Computed values

* rhombohedral indium gallium oxide InGaO<sub>3</sub>(01-12) slab (R-3, #148), O termination above O and In: DFT-r2SCAN energy of filled surface states above the top of the valence band 0.34 eV, mean of the two principal surface stresses (tension positive) 1.3 N/m
* orthorhombic perovskite TiNdO<sub>3</sub>(010) slab, a half layer of NdO termination above O: r2SCAN+U E<sub>surf</sub> 1.98 J m⁻²